Q: What does r²SCAN give for V<sub>2</sub>O<sub>5</sub> in P4/n?
A: The mass density is 3.41 g/cm3, the energy relative to the most stable decomposition products is -67 meV per atom and the atomization energy per atom is 5.84 eV per atom.
In experiments on V2O5 (Pmmn), the cohesive energy is 5.6292 eV per atom (0 K). In experiments on V2O5 (orthorhombic, Pmmn), the density is 3.36 g/cm³.

Task: estimate the r²SCAN result for Al<sub>2</sub>NaGe<sub>2</sub> in P6<sub>3</sub>/mmc.
Answer: mass density 3.42 g/cm3, energy relative to the most stable decomposition products 30 meV per atom, atomization energy per atom 3.33 eV per atom and electronic DOS g(E<sub>F</sub>) 0.34 per eV per atom

Task: estimate the r²SCAN result for Zn<sub>3</sub>Ba<sub>2</sub>F<sub>10</sub> in C2/m.
Answer: mass density 5.37 g/cm3, energy relative to the most stable decomposition products -1 meV per atom and atomization energy per atom 4.41 eV per atom

Q: What does r²SCAN give for InY<sub>2</sub>N in P6<sub>3</sub>/mmc?
A: The mass density is 6.00 g/cm3, the energy relative to the most stable decomposition products is 100 meV per atom, the atomization energy per atom is 5.06 eV per atom and the electronic DOS g(E<sub>F</sub>) is 0.53 per eV per atom.

Task: estimate the r²SCAN result for CdSiAsP in I2<sub>1</sub>2<sub>1</sub>2<sub>1</sub>.
Answer: mass density 4.55 g/cm3, energy relative to the most stable decomposition products 6 meV per atom and atomization energy per atom 3.24 eV per atom

Q: What does r²SCAN give for Pb2TiO4 in P42/mbc?
A: The mass density is 7.69 g/cm3, the energy relative to the most stable decomposition products is 20 meV per atom and the atomization energy per atom is 5.25 eV per atom.

Task: estimate the r²SCAN result for otavite (CdCO3) in R-3c.
Answer: mass density 4.98 g/cm3, energy relative to the most stable decomposition products -186 meV per atom and atomization energy per atom 4.95 eV per atom
In the lab, it shows a density of 5.03 g/cm³ (otavite).

Q: What does r²SCAN give for AlInTe<sub>3</sub> in Cc?
A: The mass density is 4.98 g/cm3, the energy relative to the most stable decomposition products is 4 meV per atom and the atomization energy per atom is 3.06 eV per atom.

Task: estimate the r2SCAN+rVV10 result for ZrGeTe<sub>4</sub> in Cmc2<sub>1</sub>.
Answer: mass density 6.23 g/cm3, energy relative to the most stable decomposition products -25 meV per atom and atomization energy per atom 3.94 eV per atom

Q: What does r²SCAN give for GaCr<sub>3</sub>N in P-4m2?
A: The mass density is 6.35 g/cm3, the energy relative to the most stable decomposition products is 41 meV per atom, the atomization energy per atom is 3.97 eV per atom and the electronic DOS g(E<sub>F</sub>) is 0.48 per eV per atom.

Q: What does r²SCAN give for Bi2SiO5 in Cmc21 (no spin)?
A: The mass density is 7.82 g/cm3 and the atomization energy per atom is 4.91 eV per atom.

Q: What does r²SCAN give for MnBaPF in P4/nmm?
A: The mass density is 4.87 g/cm3, the energy relative to the most stable decomposition products is -18 meV per atom and the atomization energy per atom is 4.63 eV per atom.

Task: estimate the r²SCAN result for Tc<sub>2</sub>TaHf in Fm-3m.
Answer: mass density 13.98 g/cm3, energy relative to the most stable decomposition products 6 meV per atom, atomization energy per atom 7.27 eV per atom and electronic DOS g(E<sub>F</sub>) 0.78 per eV per atom

Q: What does r²SCAN give for WCaBa<sub>2</sub>O<sub>6</sub> in I4/m?
A: The mass density is 6.66 g/cm3, the energy relative to the most stable decomposition products is -70 meV per atom and the atomization energy per atom is 6.18 eV per atom.

Task: estimate the r2SCAN+D4 result for GeSiTe<sub>3</sub> in P2<sub>1</sub>/c.
Answer: mass density 4.80 g/cm3 and energy relative to the most stable decomposition products 53 meV per atom

Task: estimate the r2SCAN+rVV10 result for Sn<sub>8</sub>Te<sub>7</sub>S in R3m.
Answer: mass density 6.21 g/cm3, energy relative to the most stable decomposition products 21 meV per atom, atomization energy per atom 3.31 eV per atom and electronic DOS g(E<sub>F</sub>) 0.00 per eV per atom

Q: What does r²SCAN give for CuRhNd in Pnma?
A: The mass density is 9.05 g/cm3, the energy relative to the most stable decomposition products is 57 meV per atom and the electronic DOS g(E<sub>F</sub>) is 0.45 per eV per atom.

Task: estimate the r²SCAN result for Ir<sub>3</sub>Ti<sub>5</sub> in P4/mmm.
Answer: mass density 11.18 g/cm3, energy relative to the most stable decomposition products 18 meV per atom, atomization energy per atom 6.41 eV per atom and electronic DOS g(E<sub>F</sub>) 0.56 per eV per atom

Q: What does r²SCAN give for BiPdSbO6 in P312?
A: The mass density is 7.45 g/cm3, the energy relative to the most stable decomposition products is -3 meV per atom and the atomization energy per atom is 4.02 eV per atom.

Q: What does r²SCAN give for Sn<sub>2</sub>CuBa in Cmcm?
A: The mass density is 6.63 g/cm3, the energy relative to the most stable decomposition products is 25 meV per atom, the atomization energy per atom is 3.59 eV per atom and the electronic DOS g(E<sub>F</sub>) is 0.45 per eV per atom.

Q: What does r²SCAN give for Ta<sub>2</sub>LaO<sub>6</sub> in C2/m?
A: The mass density is 7.74 g/cm3, the energy relative to the most stable decomposition products is 87 meV per atom, the atomization energy per atom is 7.34 eV per atom and the electronic DOS g(E<sub>F</sub>) is 0.06 per eV per atom.

Task: estimate the r²SCAN result for CdScLa in P4/nmm.
Answer: mass density 5.58 g/cm3, energy relative to the most stable decomposition products 48 meV per atom and electronic DOS g(E<sub>F</sub>) 0.83 per eV per atom

Q: What does r²SCAN give for Pd<sub>5</sub>Te<sub>2</sub> in C2/c?
A: The mass density is 10.22 g/cm3, the energy relative to the most stable decomposition products is 94 meV per atom, the atomization energy per atom is 3.79 eV per atom and the electronic DOS g(E<sub>F</sub>) is 0.59 per eV per atom.

Task: estimate the r²SCAN result for LiMgIrIn in F-43m.
Answer: mass density 8.59 g/cm3, energy relative to the most stable decomposition products -61 meV per atom and electronic DOS g(E<sub>F</sub>) 0.35 per eV per atom